We ran LDA on orthorhombic Sn2ScY in Amm2 and found that its formation energy is -0.77 eV/atom. We ran BLYP on rhombohedral NbCoO3 in R-3 (remark: not the ground state; doubtful: it includes the strain energy of another functional's geometry) and found that its formation energy is -1.96 eV/atom. When cubic IrSrRbH6 in F-43m is calculated with LDA, the formation energy is -0.74 eV/atom. When GePb5C2 in R3m is calculated with rev-vdW-DF2 (remark: doubtful: it includes the strain energy of another functional's geometry), the formation energy is 0.82 eV/atom. We ran r2SCAN on rhombohedral BaAs2B2O7 in R32 and found that its formation energy is -2.28 eV/atom. When Sr5Mg3Ge4 in P-43m is calculated with PBEsol, the formation energy is -0.41 eV/atom. When orthorhombic Rh4Eu2AsP3 in Amm2 is calculated with PET-OMat-S (machine-learned potential), the formation energy is -0.97 eV/atom. We ran vdW-DF2 on trigonal IrLiRb2I6 in P-3m1 and found that its formation energy is -1.18 eV/atom. We ran PBEsol on NiRhCo8 in P4/m and found that its formation energy is 0.04 eV/atom. When monoclinic Pt3GeSe4Te4 in Cm is calculated with optB88-vdW (remark: doubtful: it includes the strain energy of another functional's geometry), the formation energy is -0.29 eV/atom. When orthorhombic Ga2AsSb in Pmn21 is calculated with r2SCAN, the formation energy is -0.32 eV/atom. When tetragonal SnZnTi2 in P4/mmm is calculated with LDA, the formation energy is -0.35 eV/atom. When rhombohedral AuCs2F in R-3m is calculated with r2SCAN, the formation energy is -1.55 eV/atom. When Si3GeSn2 in P3m1 is calculated with HSE06, the formation energy is 0.13 eV/atom. When rhombohedral Cu3AuMg2 in R-3m is calculated with HSE06, the formation energy is -0.24 eV/atom. We ran LDA on TiMo2Ru3 in P4/mmm (remark: doubtful: it includes the strain energy of another functional's geometry) and found that its formation energy is -0.10 eV/atom. We ran PET-MAD-S 1.6 (machine-learned potential) on trigonal Ir2HfSc2 in P-3m1 and found that its formation energy is -0.94 eV/atom. We ran rev-vdW-DF2 on Fe2Pt3Co in C2/m (remark: doubtful: it includes the strain energy of another functional's geometry) and found that its formation energy is -0.16 eV/atom. When Rh3Al5 in Cmm2 is calculated with revTPSS (remark: doubtful: it includes the strain energy of another functional's geometry), the formation energy is -0.66 eV/atom. We ran SCAN on rhombohedral ZnCsSb in R3m (remark: doubtful: it includes the strain energy of another functional's geometry) and found that its formation energy is -0.39 eV/atom. We ran SCAN+rVV10 on orthorhombic LiK3Rb2O2Te in Pmm2 and found that its formation energy is -1.32 eV/atom. When triclinic CdMgS2 in P1 is calculated with rev-vdW-DF2 (remark: doubtful: it includes the strain energy of another functional's geometry), the formation energy is -1.08 eV/atom. When Ga2PAs in P21/m is calculated with LDA, the formation energy is -0.21 eV/atom. We ran WC on monoclinic PbGeSn2S3Se in Pm (remark: doubtful: it includes the strain energy of another functional's geometry) and found that its formation energy is -0.42 eV/atom.